- clean InP(110) surface with an adsorbed Re_3 cluster, best structure found, including reacted configurations: r²SCAN+rVV10 (remark: may include a change of the surface itself; an atom lies within the surface; it reacts with the surface, and a lower structure may well be missing) smallest Re-Re separation within the cluster 2.77 Å, closest contact with a surface P atom 2.18 Å, sum of the Bader charges of the cluster atoms 0.39 e, net Hirshfeld spin moment of the cluster 0.5 μ_B, adhesion energy from a single-point free-cluster reference at the supported geometry (positive if bound) 14.75 eV
- clean GaAs(110) surface with an adsorbed Re_5 cluster, lowest-energy flat-lying configuration: r²SCAN+rVV10 (remark: the flat form isn't level) smallest Re-Re separation within the cluster 2.31 Å, closest contact with a surface As atom 2.41 Å, sum of the Bader charges of the cluster atoms 0.30 e, net Hirshfeld spin moment of the cluster 0.9 μ_B, adhesion energy from a single-point free-cluster reference at the supported geometry (positive if bound) 10.31 eV
- Re5/Ir(111), lowest-energy flat-lying configuration: r²SCAN+rVV10 smallest Re-Re separation within the cluster 2.47 Å, closest contact with a surface Ir atom 2.49 Å, sum of the Bader charges of the cluster atoms 1.49 e, net Hirshfeld spin moment of the cluster 1.7 μ_B, adhesion energy from a single-point free-cluster reference at the supported geometry (positive if bound) 19.07 eV
- a 6-atom Re cluster on bare β-Mo2N(001), lowest flat-lying form: DFT (PBEsol) smallest Re-Re separation within the cluster 2.39 Å, closest contact with a surface N atom 1.96 Å, sum of the Bader charges of the cluster atoms -0.34 e, net Hirshfeld spin moment of the cluster 0.0 μ_B, adhesion energy from a single-point free-cluster reference at the supported geometry (positive if bound) 19.59 eV
- clean GaN(10-10) surface with an adsorbed Re_6 cluster, lowest-energy flat-lying configuration: r²SCAN+rVV10 (remark: the flat form isn't level) smallest Re-Re separation within the cluster 2.23 Å, closest contact with a surface N atom 1.91 Å, sum of the Bader charges of the cluster atoms 1.29 e, net Hirshfeld spin moment of the cluster 0.1 μ_B, adhesion energy from a single-point free-cluster reference at the supported geometry (positive if bound) 13.65 eV